DFT results

- ClF3/c-TaN(100), clean surface, distorted, coverage 0.65 per nm², reacted: split into Cl (on Ta) and 3 × F (on Ta), 3 Cl-F bonds opened: r²SCAN+rVV10 (remark: the thin slab distorts; the surface is metastable, as it has a lower form) shortest adsorbate–surface Cl–Ta distance 2.38 angstrom, shortest adsorbate–surface F–Ta distance 1.90 angstrom